DFT results

We ran LAK on r²SCAN geometries on Sn-substituted SiGe (F-43m, 1.56% Sn occupancy on the Si site, 3.7×10²⁰ cm⁻³) (ordered alloy, periodic array of neutral dopants, at the undoped r2SCAN lattice, no spin-orbit coupling) (remark: not checked against measurements) and found that its number of free carriers per dopant in the host's bands is 0.00.